{"compound": "β-silicon nitride", "system": "Pd_Si, ground-state configuration in each charge state", "method": "DFT (r2SCAN)", "remark": "the supercell may bias an open shell's anisotropy; not checked against measurements", "lowest principal value of the elastic dipole (positive if it expands the crystal) (charge -2, Fermi level at the valence band top) [eV]": 13.9, "middle principal value of the elastic dipole (positive if it expands the crystal) (charge -2, Fermi level at the valence band top) [eV]": 22.8, "highest principal value of the elastic dipole (positive if it expands the crystal) (charge -2, Fermi level at the valence band top) [eV]": 29.6}
{"compound": "amorphous multicomponent oxide with In, Ga and Zn cations in a mole ratio of 1:2:1", "system": "O atom (bonded to 2 In and 1 Ga; 2.68 Å from the defect) at interstitial H (charge -1; as a hydroxyl; nearest metals Zn at 2.3 Å, Zn at 2.4 Å, Ga at 2.5 Å, In at 2.7 Å and In at 3.0 Å)", "method": "HSE06 on r2SCAN geometries", "remark": "such values missed their lab check; a learned potential made the glass; metals trap two of the electrons, and in HSE06 such forms are almost never as stable as charge +1", "quadrupole coupling C_Q of ¹⁷O [MHz]": 4.64}
{"compound": "a-HfO2 (6.7 OH/nm²)", "system": "reaction C3H9OSi* + H* → C3H10OSi at a full inhibitor layer of hexamethyldisilazane (bound by SiMe3(NHSiMe3) + H* → SiC3H9* + SiC3H11N; 2.5 per nm²), 1.19 nm² supercell", "method": "r2SCAN+rVV10", "remark": "this method missed its lab check on layers' densities and losses; one patch of a glass that a learned potential made", "activation barrier [eV]": 0.80, "reaction energy (to the adsorbed products) [eV]": 0.79, "reaction energy (to the separated products) [eV]": 2.28, "desorption energy of the gaseous product [eV]": 1.49}
{"compound": "rearranged amorphous SiO2 surface with free OH at an adsorbed HF coverage of 5.5 nm⁻²", "system": "1.45 nm² surface cell", "method": "r2SCAN+rVV10", "remark": "a rebuilt layer, which a real surface needn't reach; from a provisional projection; one patch of a glass that a learned potential made", "mean ICOHP of the intact back bonds to O before the modification (surface Si bonded to 1 F of the added atoms) [eV]": -8.66, "mean ICOHP of the intact back bonds to O after the modification (surface Si bonded to 1 F of the added atoms) [eV]": -9.29}
{"compound": "CuAl2 (copper dialuminide)", "space_group": "I4/mcm", "system": "substrate-free layer, 0.57 nm thick, parallel to the (110) plane, atomic layers: 5, termination: Al on both faces, as-cut spacing to next Al layer: 1.35 Å, adsorbate: ordered Cl on top face, coverage: 4.9 atoms/nm², temperature: 300 K, transport direction: [1-1-1]", "method": "DFT (r2SCAN)", "remark": "not checked against measurements", "ballistic conductance per width (Fermi level shifted by -0.2 eV) [G₀/nm]": 4.75, "ballistic conductance per width (Fermi level shifted by -0.1 eV) [G₀/nm]": 5.38, "ballistic conductance per width (Fermi level shifted by +0.1 eV) [G₀/nm]": 5.16, "ballistic conductance per width (Fermi level shifted by +0.2 eV) [G₀/nm]": 3.95}
{"compound": "MgO", "space_group": "Fm-3m", "system": "interstitial H next to interstitial H, charge +1, spin 1/2, about D2h symmetry, nucleus: O with 6 Mg at 2.09 to 2.11 Å, 2.75 Å from the atom with the most spin, mean of 2 alike", "method": "hybrid DFT (HSE06)", "remark": "this charge is never the stable one", "principal ¹⁷O hyperfine value (smallest in size) [MHz]": -6.51, "principal ¹⁷O hyperfine value (middle in size) [MHz]": -6.52, "principal ¹⁷O hyperfine value (largest in size) [MHz]": -11.3, "core-polarization part of the isotropic ¹⁷O hyperfine coupling [MHz]": 1.09}
{"compound": "model 2 of the a-SiO2/a-InGaZnO4 interface with a nearby O vacancy and added N", "system": "in the amorphous InGaZnO4, 1.3 Å away from interface 2", "method": "DFT (r2SCAN)", "remark": "one site in one model; not checked against measurements", "binding energy (positive if bound) relative to a free N atom (charge 0 before and after) [eV]": 3.66}
{"compound": "CNH(a) → NH(a) + C(a), RuAl(100), Al termination", "method": "r2SCAN+rVV10//rev-vdW-DF2", "remark": "not checked against measurements", "reaction energy (each species adsorbed separately) [eV]": 0.26}
{"compound": "aqueous conversion of [SnCl2(H2O)4]²⁺ (octahedral, singlet) to [SnCl2(H2O)5]²⁺ (pentagonal bipyramidal, singlet)", "system": "balanced with H2O(l)", "method": "ωB97M-V/SMD//B3LYP-D4 with no outer waters", "remark": "not checked against measurements", "standard Gibbs energy change at 25 °C [kJ/mol]": 11.2}
{"compound": "gaseous RuO2I", "system": "name: iododioxoruthenium", "method": "binary-encounter-Bethe (BEB) theory on Hartree-Fock orbitals with an ωB97M-V threshold", "remark": "not checked against measurements; Hartree-Fock's electronic state may differ from DFT's", "total electron-impact ionization cross section at 70 eV [Å²]": 11.0, "total electron-impact ionization cross section at 100 eV [Å²]": 10.8, "total electron-impact ionization cross section at 200 eV [Å²]": 8.80, "total electron-impact ionization cross section at 500 eV [Å²]": 5.31, "total electron-impact ionization cross section at 1000 eV [Å²]": 3.26}
{"compound": "deprotonation of [Co(C4H4O6)(H2O)3] to [Co(C4H3O6)(H2O)3]⁻ and H⁺ in aqueous solution", "system": "ligand, in any protonation state: L-tartrate", "method": "r2SCAN-D4/SMD//B3LYP-D4 with 12 explicit outer waters", "remark": "the same calculation in ωB97M-V/SMD missed its lab check; the method's mean absolute error on like measurements is 2.6 log units", "pKa at 25 °C": 5.8}
{"compound": "InGaZnO4 (IGZO)", "space_group": "P2/m", "system": "nearest-neighbor V_Zn–V_Zn pair, Ga and Zn ordered in rows, charge -1, spin 1/2, about C1 symmetry, nucleus: In with 6 O at 2.07 to 2.30 Å, 3.9 Å from the atom with the most spin", "method": "hybrid DFT (HSE06)", "quadrupole coupling eQVzz/h of ¹¹⁵In [MHz]": -249, "field-gradient asymmetry η": 0.78, "net spin on the atom (in its Voronoi cell) [electrons]": 0.000}
{"compound": "gaseous SH(NEt2)", "system": "name: (diethylamido)hydridosulfur", "method": "ωB97M-V//ωB97X-D3(BJ)", "change in the cation's energy on relaxing from the neutral's geometry [eV]": -1.35}
{"compound": "the (1 1 10)[1-10] symmetric tilt grain boundary in C11b MoSi2", "method": "r2SCAN + Landauer transport", "remark": "this method missed its lab check on pure metals' clean boundaries; sensitive to the cell, as the crystal has few channels; may not be converged", "specific resistance [fΩ m²]": 12.2, "mean electron reflection probability [%]": 61.6, "Landauer conductance per area [×10¹⁵ S/m²]": 0.05063}
{"compound": "isolated neutral Li–Lu diatomic system", "system": "lowest-energy state found, classical scattering from the repulsive branch, as a function of c.m. collision energy", "method": "scalar-relativistic CCSD(T)", "remark": "not checked against measurements", "momentum-transfer cross section (at 100 eV) [Å²]": 2.13, "momentum-transfer cross section (at 300 eV) [Å²]": 1.11, "momentum-transfer cross section (at 1000 eV) [Å²]": 0.500, "momentum-transfer cross section (at 3000 eV) [Å²]": 0.212}
{"compound": "As substituting for Si at the Σ5 (310)[001] symmetric tilt grain boundary in diamond-cubic Si", "system": "charge +1e, solute coverage 1/0.94 nm⁻²", "method": "DFT (PBEsol)", "remark": "not checked against measurements; no finite-size charge correction", "segregation energy from a substitutional site in bulk Si (negative if bound) (most stable site) [eV]": -0.13}
{"compound": "Mo-terminated A15 Mo3Si(001) / 7 atomic planes of N-terminated rock-salt TiN(111) / Mo-terminated A15 Mo3Si(001) junction", "system": "listed bottom to top, 3:10:3 surface-cell match, strain ≤ 3.9%, close-packed rows parallel", "method": "PBEsol + Landauer transport", "remark": "the same calculation in r2SCAN missed its lab check on sharp joins of pure metals; an idealized interface; may not be converged; a lower structure may exist", "specific resistance [fΩ m²]": 3.60, "mean electron reflection probability [%]": 74.2, "Landauer conductance per area [×10¹⁵ S/m²]": 0.2062}
{"compound": "F atom elimination from SiHFCl upon gas-phase electron capture to leave the SiHCl⁻ anion", "method": "ωB97M-V//ωB97X-D3(BJ)", "remark": "not checked against measurements", "thermochemical threshold energy at 0 K [eV]": 3.93}
{"compound": "Lu5In3", "space_group": "P63/mcm", "system": "r2SCAN structure", "method": "DFT (r2SCAN)", "remark": "a lower, magnetic state may exist", "product ρλ of resistivity and mean free path (constant mean free path, along a) [×10⁻¹⁶ Ω m²]": 27.4, "product ρλ of resistivity and mean free path (constant mean free path, along c) [×10⁻¹⁶ Ω m²]": 22.1, "product ρλ of resistivity and mean free path (constant mean free path, from the conductivity's mean over directions) [×10⁻¹⁶ Ω m²]": 25.3}
{"compound": "CF2⁺ + C2F3 + 2e⁻ fragmentation channel of gas-phase CF2CFCF2 under electron impact", "system": "parent molecule: pentafluoroallyl radical", "method": "B2GP-PLYP-D3(BJ)//ωB97X-D3(BJ)", "remark": "not checked against measurements", "thermochemical threshold energy at 0 K [eV]": 14.54}
{"compound": "wurtzite GaN alloyed with Zn and Si at 12.5% and 12.5% of the cation sites, respectively", "system": "fully relaxed, single Ga36Zn6Si6N48 SQS", "method": "DFT (PBEsol)", "remark": "not checked against measurements", "static permittivity perpendicular to c (at fixed strain)": 10.57, "static permittivity along c (at fixed strain)": 11.70}
{"compound": "adsorbed layer of CN on Si-terminated MnP-type RhSi(011), indexed with b < a < c", "system": "surface cell area 1.58 nm²", "method": "r2SCAN+rVV10//rev-vdW-DF2", "remark": "not checked against measurements; the surface itself rearranges; lies above a mixture of thinner and denser layers in rev-vdW-DF2", "mean formation energy per adsorbate (8.8 per nm², against CH4(g), NH3(g) and H2(g)) [eV]": 3.08}
{"compound": "a-Al2O3 (7.2 OH/nm²)", "system": "Ti atom (bonded to 4 Br, and to 2 O of the surface) of intact adsorbed TiBr4, at a coverage of 0.90/nm²", "method": "r2SCAN on r2SCAN+rVV10 geometries", "remark": "one small patch, and a learned potential made the glass; the surface is metastable, as it has a lower form; partly dissociated, with a bond stretched by over 18%; a bond of the surface opens; less sure, as electrons probably drifted into a level that the hole pulls down", "Bader charge of Ti (with the core hole, counting its charge) [e]": 1.76, "adsorbate's gain of Bader electrons with the core hole (which overstates the charge transfer)": 0.41}
{"compound": "gaseous InCl(OH)2", "system": "name: chlorodihydroxoindium", "method": "ωB97M-V//ωB97X-D3(BJ)", "O 2p share of the orbital emptied by vertical ionization [%]": 98, "root-mean-square radius of the orbital emptied by vertical ionization [Å]": 1.9}